CoPt<sub>6</sub>Al (P4/mmm, #123) by EAM (force field) → c<sub>44</sub> 85.76 GPa, Poisson's ratio from the Hill-averaged bulk and shear moduli 0.378, polycrystalline P-wave velocity 4.418 km s⁻¹, speed of sound (shear waves, polycrystal) 1.956 km s⁻¹, Debye temperature (elastic) 269.7 K
Ba<sub>4</sub>Zn<sub>6</sub>TlSiSn<sub>8</sub> (I-42m, #121) by PET-OMat-S (machine-learned potential) → c<sub>44</sub> 24.01 GPa, Poisson's ratio from the Hill-averaged bulk and shear moduli 0.333, polycrystalline P-wave velocity 3.072 km s⁻¹, speed of sound (shear waves, polycrystal) 1.538 km s⁻¹, Debye temperature (elastic) 170.0 K
MnPt<sub>5</sub>Sb (P4/mmm, #123) by PBEsol → c<sub>44</sub> 83.79 GPa, Poisson's ratio from the Hill-averaged bulk and shear moduli 0.335, polycrystalline P-wave velocity 4.314 km s⁻¹, speed of sound (shear waves, polycrystal) 2.150 km s⁻¹, Debye temperature (elastic) 282.1 K
MgCu2HfTe4 (I-42m) by PET-OMat-S+D3(BJ) (machine-learned potential) → c<sub>44</sub> 12.20 GPa, Poisson's ratio from the Hill-averaged bulk and shear moduli 0.404, polycrystalline P-wave velocity 3.323 km s⁻¹, speed of sound (shear waves, polycrystal) 1.332 km s⁻¹, Debye temperature (elastic) 146.1 K
Hf6CoTe2 (P-62m) by PET-OMat-S (machine-learned potential) → c<sub>44</sub> 70.16 GPa, Poisson's ratio from the Hill-averaged bulk and shear moduli 0.339, polycrystalline P-wave velocity 3.695 km s⁻¹, speed of sound (shear waves, polycrystal) 1.826 km s⁻¹, Debye temperature (elastic) 222.4 K
Ni<sub>4</sub>Pd<sub>3</sub> (I4/mmm, #139) by PET-OMat-S (machine-learned potential) → c<sub>44</sub> 105.3 GPa, Poisson's ratio from the Hill-averaged bulk and shear moduli 0.336, polycrystalline P-wave velocity 5.135 km s⁻¹, speed of sound (shear waves, polycrystal) 2.551 km s⁻¹, Debye temperature (elastic) 364.3 K
Lu<sub>2</sub>Pt<sub>2</sub>In (P4/mbm, #127), in the unit cell of Y<sub>2</sub>Pt<sub>2</sub>In by SevenNet-0 (machine-learned potential) → c<sub>44</sub> 26.04 GPa, Poisson's ratio from the Hill-averaged bulk and shear moduli 0.373, polycrystalline P-wave velocity 2.974 km s⁻¹, speed of sound (shear waves, polycrystal) 1.337 km s⁻¹, Debye temperature (elastic) 159.1 K
TiAgGe2 (P4/nmm) by PET-MAD-S 1.6 (machine-learned potential) → c<sub>44</sub> 45.72 GPa, Poisson's ratio from the Hill-averaged bulk and shear moduli 0.351, polycrystalline P-wave velocity 4.492 km s⁻¹, speed of sound (shear waves, polycrystal) 2.152 km s⁻¹, Debye temperature (elastic) 282.5 K
IrRhGe<sub>4</sub> (P4/mmm, #123) by PET-OMat-S (machine-learned potential) → c<sub>44</sub> 10.09 GPa, Poisson's ratio from the Hill-averaged bulk and shear moduli 0.453, polycrystalline P-wave velocity 3.938 km s⁻¹, speed of sound (shear waves, polycrystal) 1.160 km s⁻¹, Debye temperature (elastic) 150.8 K
ordered Hg<sub>0.25</sub>Cd<sub>0.75</sub>S<sub>0.875</sub>Se<sub>0.125</sub> (P3m1, #156) by SevenNet-0 (machine-learned potential) → c<sub>44</sub> 10.75 GPa, Poisson's ratio from the Hill-averaged bulk and shear moduli 0.381, polycrystalline P-wave velocity 3.503 km s⁻¹, speed of sound (shear waves, polycrystal) 1.535 km s⁻¹, Debye temperature (elastic) 172.1 K
Pt<sub>5</sub>Au<sub>3</sub> (R-3m, #166) by EAM (force field) → c<sub>44</sub> 37.11 GPa, Poisson's ratio from the Hill-averaged bulk and shear moduli 0.421, polycrystalline P-wave velocity 3.705 km s⁻¹, speed of sound (shear waves, polycrystal) 1.370 km s⁻¹, Debye temperature (elastic) 184.9 K
In<sub>7</sub>NAs<sub>3</sub>Sb<sub>3</sub> (R3m, #160) by MACE-MPA-0 (machine-learned potential) → c<sub>44</sub> 12.51 GPa, Poisson's ratio from the Hill-averaged bulk and shear moduli 0.375, Vickers hardness H<sub>V</sub> from an empirical formula 1.932 GPa, polycrystalline P-wave velocity 3.407 km s⁻¹, speed of sound (shear waves, polycrystal) 1.523 km s⁻¹, Debye temperature (elastic) 164.1 K
AgMnAuAsTe<sub>4</sub> (I-4, #82) by PET-OMat-S (machine-learned potential) → c<sub>44</sub> 5.63 GPa, Poisson's ratio from the Hill-averaged bulk and shear moduli 0.418, polycrystalline P-wave velocity 2.844 km s⁻¹, speed of sound (shear waves, polycrystal) 1.067 km s⁻¹, Debye temperature (elastic) 113.7 K
Y4Pd2ZnGa (R-3m), on the lattice of Y4Cu2ZnGa by PET-OMat-S (machine-learned potential) → c<sub>44</sub> 20.43 GPa, Poisson's ratio from the Hill-averaged bulk and shear moduli 0.366, polycrystalline P-wave velocity 4.043 km s⁻¹, speed of sound (shear waves, polycrystal) 1.858 km s⁻¹, Debye temperature (elastic) 222.3 K
FeIr<sub>6</sub>Cu (P4/mmm, #123) by PET-OMat-S (machine-learned potential) → c<sub>44</sub> 159.2 GPa, Poisson's ratio from the Hill-averaged bulk and shear moduli 0.303, polycrystalline P-wave velocity 4.936 km s⁻¹, speed of sound (shear waves, polycrystal) 2.624 km s⁻¹, Debye temperature (elastic) 363.4 K
ZrN (P-62m, #189), in the unit cell of ZrO by MACE-MPA-0 (machine-learned potential) → c<sub>44</sub> 83.15 GPa, Poisson's ratio from the Hill-averaged bulk and shear moduli 0.337, polycrystalline P-wave velocity 6.917 km s⁻¹, speed of sound (shear waves, polycrystal) 3.432 km s⁻¹, Debye temperature (elastic) 485.9 K; vs experiment: unstrained ZrN (B1, Fm-3m): Debye temperature 515 K (calorimetric, computed per mole of metal atoms only, low-temperature specific heat); unstrained ZrN (Fm-3m): Poisson's ratio 0.25